* tetragonal BaMn2As2 (barium manganese arsenide) (space group #139): HSE06 hybrid DFT calculated minimum direct band gap 1.34 eV
* tetragonal CaCeN2 (space group #141): HSE06 hybrid DFT calculated minimum direct band gap 2.23 eV
* trigonal ZnPdO3 (space group #163): HSE06 hybrid DFT calculated minimum direct band gap 2.54 eV
* BaBiSe3 (space group P212121): r2SCANh calculated minimum direct band gap 1.83 eV, ρ 6.18 g/cm^3, energy above the lowest-energy combination of other phases -6 meV per atom